First-principles data

According to r2SCAN+rVV10 with HSE06 band edges, an orthorhombic BaPd (111) contact to orthorhombic RuAl2 (101) (remark: this method failed a lab check: a barrier's change between two metals on one substrate) has a Schottky barrier to the conduction band of 0.848 eV and a Schottky barrier to the valence band of -0.254 eV.
At the r2SCAN+rVV10 level, cubic Nb (111) deposited on cubic Na2Se (111) (remark: this method failed a lab check: work of separation) shows an interfacial work of separation of 1.32 J/m2.
According to r2SCAN+rVV10 with HSE06 band edges, the orthorhombic SrCaSn (100)/hexagonal MoTe2 (0001) heterojunction has a valence band discontinuity ΔEv (positive if higher in the film) of 0.955 eV and a conduction band discontinuity ΔEc (positive if higher in the film) of 0.365 eV.
At the r2SCAN+rVV10 level, SnGa2MgN4 (Pmn21, #31) shows an average volume per atom of 12.5 Å^3/atom.
At the r2SCAN+rVV10 with HSE06 band edges level, the cubic BAs (110)/tetragonal ZrO2 (001) heterojunction shows a valence band discontinuity ΔEv (positive if higher in the film) of 4.63 eV and a conduction band discontinuity ΔEc (positive if higher in the film) of 0.690 eV.
According to r2SCAN+rVV10, Fm-3m HfN(100) on P212121 Ag2SiO3(001) has a shortest interatomic distance across the interface of 1.96 Å and an interface dipole Δ of -1.88 eV.
According to r2SCAN+rVV10, hexagonal SrAg5 (10-10) deposited on orthorhombic Sr3P4 (100), lattice match 3 has a shortest interatomic distance across the interface of 2.43 Å.
At the r2SCAN+rVV10 level, cubic TiC (100) deposited on cubic SiC2N4 (100) shows a shortest interatomic distance across the interface of 1.87 Å and an interface dipole Δ of -2.28 eV.
At the r2SCAN+rVV10 level, cubic Ag (111) deposited on trigonal Mg4Ta2O9 (0001) (remark: this method failed a lab check: work of separation) shows an interfacial work of separation of 0.809 J/m2.
At the r2SCAN+rVV10 level, cubic Ag (111) deposited on orthorhombic Ba2ZnBi2 (010) (remark: this method failed a lab check: work of separation) shows an interfacial work of separation of 1.04 J/m2.
According to r2SCAN+rVV10, SnSe (010) (Cmcm) deposited on tetragonal BaTiO3 (110), lattice match 2 has an interfacial work of separation of 0.585 J/m2, a shortest interatomic distance across the interface of 2.18 Å and an interface dipole Δ of 0.612 eV.
At the HSE06 hybrid DFT level, SrAs2P (C2/m, #12) shows a HSE06 hole DOS mass of 0.34 m_0, a valence-band Nv*K* at the HSE06 level of 2.1, a HSE06 hole effective mass along the lightest direction of 0.09 m_0, a largest eigenvalue of the HSE06 hole effective mass tensor of 1.61 m_0, a smallest HSE06 direct gap between the top two valence bands near the band edge of 1.69 eV and an assured Nv*K* for holes (HSE06) of 2.1.
At the r2SCAN+rVV10 with HSE06 band edges level, F-43m BeSe(111)A on P63/mmc MoTe2(0001) shows a valence band discontinuity ΔEv (positive if higher in the film) of 0.316 eV and a conduction band discontinuity ΔEc (positive if higher in the film) of 2.44 eV.
According to HSE06 with r2SCAN's spin-orbit shift, MoO3/PbI2 bilayer (remark: unreliable, as it has next to no gap) has a calculated energy gap of the bottom layer of 2.54 eV and a calculated energy gap of the top layer of 3.04 eV.
According to r2SCAN+rVV10, cubic NdPt2 (100) deposited on orthorhombic YSi (001) has an interfacial work of separation of 2.78 J/m2, a shortest interatomic distance across the interface of 2.41 Å and a work function difference (film minus the substrate) of 1.08 eV.
According to r2SCAN+rVV10, cubic ZnTe (100) deposited on tetragonal BiOBr (001) has an interfacial work of separation of 0.193 J/m2, a shortest interatomic distance across the interface of 3.40 Å and an interface dipole Δ of 0.183 eV.
At the r2SCAN+rVV10 with HSE06 band edges level, the orthorhombic BaZnF4 (010)/hexagonal MoSe2 (0001) heterojunction shows a valence band discontinuity ΔEv (positive if higher in the film) of -3.71 eV and a conduction band discontinuity ΔEc (positive if higher in the film) of 2.05 eV.
At the r2SCAN+rVV10 level, cubic Pd (100) deposited on cubic C (100), lattice match 4 shows a shortest interatomic distance across the interface of 1.86 Å.
At the r2SCAN+rVV10 level, monoclinic CuAl (11-2) deposited on cubic TiPtSn (110) shows a shortest interatomic distance across the interface of 2.46 Å and an interface dipole Δ of 0.242 eV.
According to r2SCAN+rVV10 with HSE06 band edges, monolayer WSi2N4 on NbS2 (remark: this method failed a lab check: a barrier's change between two contacts, against spectra) has a Schottky barrier to the conduction band of 2.38 eV and a Schottky barrier to the valence band of 0.317 eV.
At the r2SCAN+rVV10 level, cubic TiN (100) deposited on cubic HgF2 (100) (remark: this method failed a lab check: work of separation) shows an interfacial work of separation of 2.74 J/m2.
At the r2SCAN+rVV10 with HSE06 band edges level, an orthorhombic CuTe (001) contact to orthorhombic Bi2GeO5 (100), lattice match 2 (remark: this method failed a lab check: a barrier's change between two metals on one substrate) shows a Schottky barrier to the conduction band of 0.306 eV and a Schottky barrier to the valence band of 3.23 eV.
According to r2SCAN+rVV10, tetragonal Sn (100) deposited on orthorhombic YGe (001), lattice match 3 has an interfacial work of separation of 1.32 J/m2, a shortest interatomic distance across the interface of 2.82 Å and a work function difference (film minus the substrate) of 0.921 eV.
According to r2SCAN+rVV10, Fe(110) on TiO2-ended BaTiO3(001) (cubic perovskite structure) has a film–substrate separation of 1.95 Å.